DFT results

According to DFT-r2SCAN, Mg-doped AlAs (F-43m, 6.25% of Al sites substituted, 1.4×10²¹ cm⁻³) (without spin-orbit coupling, periodic arrangement of neutral dopant atoms, undoped bulk r2SCAN cell dimensions) (remark: not checked against measurements) has a Fermi velocity relative to that of the undoped band, corrected for supercell zone folding of 0.92, an unfolded spectral weight at the Fermi level of 76 %, a magnesium admixture in the band at the Fermi energy of 1.6 % and a projected weight of the undoped band on the atom to be replaced, at the Fermi surface of 1.1 %. According to LAK on r²SCAN geometries, lead-doped P6₃mc GaN with 1.39% substitution on the gallium sublattice (6.1×10²⁰ dopant atoms/cm³) (without spin-orbit coupling, periodic arrangement of neutral dopant atoms, undoped bulk r2SCAN cell dimensions) (remark: not checked against measurements) has a v_doped/v_undoped (conduction band velocity, supercell folding corrected, at the filling level for one electron per dopant) of 0.92, an unfolded CB spectral weight at E_F assuming 1 e⁻ per dopant of 82 %, a Pb-derived fraction of the conduction band (CB) at the nominal Fermi level for one electron per impurity of 3.3 % and a conduction-band character from the original atom on the dopant site before substitution, at the one-electron-per-dopant Fermi level of 0.5 %. According to DFT-r2SCAN, MgZnO₂ (Pmc2₁) with 3.12% Sb on the Mg site, 6.6×10²⁰ Sb atoms/cm³ (ordered alloy, neutral dopants in a periodic supercell, undoped r2SCAN lattice parameters, without SOC) (remark: not checked against measurements) has a Fermi velocity relative to that of the undoped band, corrected for supercell zone folding of 0.85, an unfolded spectral weight at the Fermi level of 82 %, an antimony admixture in the band at the Fermi energy of 6.6 % and a projected weight of the undoped band on the atom to be replaced, at the Fermi surface of 0.3 %. At the LAK on r²SCAN geometries level, CdTe (F-43m) at a substitutional Na doping level of 4.5×10²⁰ cm⁻³ (Cd-site dopant fraction x = 3.12%) (periodic doping, neutral charge state, lattice vectors held at pristine r2SCAN+rVV10 values, SOC off) (remark: not checked against measurements) shows a Fermi velocity relative to that of the undoped band, corrected for supercell zone folding of 0.95, an unfolded spectral weight at the Fermi level of 94 %, a sodium admixture in the band at the Fermi energy of 0.1 % and a projected weight of the undoped band on the atom to be replaced, at the Fermi surface of 0.5 %.